DFT results

GLLB-SC predicts that Ga5Al3Te3Se5 (P3m1) (under 2 GPa) has a direction-averaged hole mass mh (harmonic mean) of 0.306 m₀.

r2SCAN predicts that α-tungsten diphosphide (shear strain of +1.12% between the [010] and [100] directions) has a DOS within ~0.2 eV of EF of 0.271 states/eV per atom, a strain energy per atom of 0.701 meV/atom and a shear stress of 1.359 GPa.